First-principles data

At the DFT-r2SCAN level, ZnTe (F-43m) (+4.5% shear strain between [110] and [001]) shows a lowest Γ-point phonon frequency excluding acoustic modes (imaginary reported as negative) of 171.2 cm⁻¹, an average electronic part of the relative permittivity of 7.877 and a long-wavelength index of refraction (isotropic average) of 2.807. Measurements on unstrained ZnTe (sphalerite, F-43m) find an electronic permittivity of 7.28. Measurements on unstrained ZnTe (zincblende, F-43m) find a refractive index of 2.8 (at 1030 nm).
According to GFN1-xTB (tight binding), GaB₃N₄ (No. 6) (at the lattice parameters of ScB₃N₄) has a lowest Γ-point phonon frequency excluding acoustic modes (imaginary reported as negative) of 170.2 cm⁻¹.